Crystal & Space group & Functional & Calculated VBM–CBM gap [eV] \\
\hline
LiOsWO6 & P42nm & r²SCAN & 0.80 \\
Au1 C2 Sc4 Si1 & P6̄m2, No. 187 & r²SCAN & 0.00 \\
Al16Si2B6O37 & C2/m & HSE06 & 6.30 \\
Na3 Sc2 Se6 U1 & C2/m, No. 12 & HSE06 & 0.88 \\
Na1 Np1 O5 Ti1 & C2/c, No. 15 & HSE06 & 2.83 \\
Ba3 Mn1 O9 Ta2 & P3̄m1, No. 164 & HSE06 & 3.53 \\
Ag6 Cl2 S1 Se1 & P1, No. 1 & HSE06 & 1.57 \\
TiMnPd14 & P4/mmm & r²SCAN & 0.00 \\
C₆H₃₈B₂MgN₁₈ & R3̄, No. 148 & r²SCAN+rVV10 & 5.24 \\
C₈H₁₀CoN₄O₆S₂ & P1̄, No. 2 & HSE06 & 3.69 \\
Fe1 Mg30 Ni1 O32 & P4/mmm, No. 123 & r²SCAN+U & 2.84 \\
Cu1 Sn2 & Fm3̄m, No. 225 & r²SCAN & 0.00 \\